Computed values

[r2SCAN+rVV10] wurtzite AlN with Ca on 8.33% of the cation sites and Si on 8.33% of the cation sites, (0001) film at +2% biaxial strain, one quasi-random Al40Ca4Si4N48 cell (remark: not checked against measurements): static dielectric constant perpendicular to c at fixed strain = 8.83, static dielectric constant parallel to c at constant strain, ε∥^S = 10.30
[ωB97M-V/SMD//B3LYP-D4] second transition state in the aqueous cleavage of the Si-Si bond of Si(OH)2F-SiH3 (a cluster model of silicon) by OH⁻, 3 further explicit waters, etchant at 1 mol/L, associative path; at this point: Si-Si breaks: Wiberg bond order between the central Si and the leaving Si = 0.30, intrinsic atomic orbital partial charge on the central silicon atom = 1.87 e, charge of the departing Si atom in the intrinsic atomic orbital basis = -0.22 e
[RPBE + a Boltzmann size-effect model] Ni3Si (Pm-3m, no. 221), averaged over orientations, single crystal with fully diffuse surfaces (remark: not checked against measurements; its bulk resistivity comes from a calculation that missed its lab check): resistivity of a 5 nm wide square wire at 295 K = 106 μΩ·cm, resistivity of a 10 nm wide square wire at 295 K = 75.4 μΩ·cm, resistivity of a 20 nm wide square wire at 295 K = 59.7 μΩ·cm, resistivity of a 50 nm wide square wire at 295 K = 49.8 μΩ·cm
[HSE06] interstitial hydrogen near the interface between amorphous SiO2 and the underlying amorphous InGaZnO4, 0.3 Å into the amorphous SiO2 from interface 2, bonded to 1 O at charge +1, bonded to 1 In + 1 Zn at charge -1, Fermi level at the VBM of amorphous InGaZnO4, against H2 molecules (remark: one site in one model; the H stays a proton, with its electrons on the stack's own atoms; a charge may be bound only by the small cell; not checked against measurements): ΔHf (q = 0) = 0.39 eV
[rev-vdW-DF2] elementary step CH2C(CH2)CH2O* + * → CH2C(CH2)CHO* + H* on Ru(0001): length of the breaking C-H bond in the transition state = 1.49 Å, imaginary frequency of the transition state (magnitude, rigid slab) = 770 cm^-1, net QTAIM charge on the adsorbate in the transition state = -0.74 e, ZPE correction to the forward barrier = -0.09 eV
[one-shot HSE06 on r2SCAN+rVV10 orbitals and geometries] a free-standing (110) film of 8 cation layers cut from monoclinic (P21/c) ZrO2, with 4 H2O taken up on each face per 39 Å² cell (remark: not checked against measurements; some molecules are loosely bound and turn easily; sensitive to the arrangement of H; the k-mesh can miss a band edge): electron affinity (EA) based on the bulk conduction band edge, averaged over the top and bottom surfaces = 2.22 eV
[HSE06 on r2SCAN geometries] a-In-Zn-O (cation ratio In:Zn = 1:3), Zn atom (bonded to 4 O; 3.89 Å from the defect) at an O vacancy (charge 0; the missing O was bonded to 1 In and 3 Zn; nearest metals Zn at 1.7 Å, Zn at 1.9 Å, In at 2.2 Å, Zn at 2.4 Å and Zn at 3.1 Å) (remark: such values missed their lab check; a learned potential made the glass; it may ionize in a larger cell; the sign means little, as η is near 1): QCC C_Q for Zn-67 = -16.4 MHz
[RPBE//rev-vdW-DF2] *CH2OH → *CHOH + *H on the Al/Ni-terminated NiAl(110) facet: activation energy (Ea) relative to the adsorbed reactant state = 0.91 eV
[r2SCAN+rVV10] a free-standing (001) film of 8 cation layers cut from polar orthorhombic (Pca21) HfO2, polar axis c, bare, faces named by its polarization as cut (remark: not checked against measurements; the film left that phase as it relaxed, and what it became depends on the search): eff. coordination no., cation layer 1 from the positive-polarization side = 4.9, eff. coordination no., cation layer 2 from the positive-polarization side = 6.4, eff. coordination no., cation layer 3 from the positive-polarization side = 6.7, eff. coordination no., cation layer 4 from the positive-polarization side = 6.7, eff. coordination no., cation layer 5 from the positive-polarization side = 6.7, eff. coordination no., cation layer 6 from the positive-polarization side = 6.7
[HSE06 on r2SCAN geometries] amorphous phase of InGaZnO4 (270 K/ps quench), O atom (bonded to 2 Ga and 1 Zn at 1.86 to 2.10 Å), defect-free, quenched sample 8 (remark: such values missed their lab check; a learned potential made the glass; the sign means little, as η is near 1): ¹⁷O quadrupolar coupling constant C_Q = 2.76 MHz
[ωB97X-D3(BJ)] gaseous PtBr2(CO)⁺, doublet, cation of: dibromo(carbonyl)platinum: Hirshfeld partial charge on platinum = 0.54 e, Hirshfeld charge per Br atom = 0.10 e, carbonyl ligand Hirshfeld charge q(CO) = 0.26 e, Hirshfeld Nα − Nβ for the Pt atom = 0.34, integrated spin density on each Br atom (Hirshfeld partitioning) = 0.34, Hirshfeld spin density on the CO ligand = -0.01
[optB88-vdW//rev-vdW-DF2] bond cleavage in Mo(NH3)Cl2* yielding Mo(NH3)Cl* and Cl* on the Mo/N-terminated (001) facet of β-phase Mo2N (remark: this method puts whole depositions too far uphill): reaction energy relative to isolated adsorbed species, without coadsorbate interactions = 0.45 eV
[optB88-vdW//r2SCAN+rVV10] amorphous Al2O3 with 7.2 OH per 100 Å² of surface, full inhibitor layer of 1-octanethiol (bound by OctSH + OH* → C8H17S* + H2O), 1.11 nm² cell, 4.5 molecules per nm² (remark: r2SCAN+rVV10 missed its lab check on layers' densities and losses; one patch of a glass that a learned potential made; the full layer is unfavourable at 200 °C and 100 Pa; the slab has a lower form): mean reaction energy per molecule = -0.35 eV, ΔE for re-adding the most weakly bound molecule to the layer = 0.07 eV
[optB88-vdW//r2SCAN+rVV10] bare TiN(100), reaction acetone → C3H5O* + H* (by C-H scission, on the surface's metal atoms), 1.16 nm² cell (remark: r2SCAN+rVV10 missed its lab check on barriers): Ea from the adsorbed state = 1.02 eV, ETS relative to the separated reactants = -0.13 eV
[RPBE//r2SCAN+rVV10] bare Cu(111), reaction Ru(chd)(CO)3 → RuC8H7O2* + H* + CO* (in which further bonds part too; Ru(chd)(CO)3 = tricarbonyl(1,3-cyclohexadiene)ruthenium), 0.88 nm² cell (remark: r2SCAN+rVV10 missed its lab check on barriers; a lower, reacted state exists): Ea from the adsorbed state = 1.51 eV
[r2SCAN with HSE06 band edges] LiNbO3-type LiTaO3, Mo dopant on a Li site (remark: less sure for a partly filled d or f shell; an unsure finite-size correction; the host's gap is unsure): (5+/4+) level relative to the valence band maximum = 2.53 eV, (5+/4+) level's depth below the conduction band minimum = 2.91 eV, (4+/3+) level relative to the valence band maximum = 2.80 eV, (4+/3+) level's depth below the conduction band minimum = 2.63 eV